Calculated properties

## Ba2TiMoO6 in Fm-3m
r2SCAN results
DOS within ~0.2 eV of E_F: 0.348 states/eV per atom

## Ga2 Ge1 Te4 in R-3m
rev-vdW-DF2 results
mean atomic volume: 27.1 Å^3/atom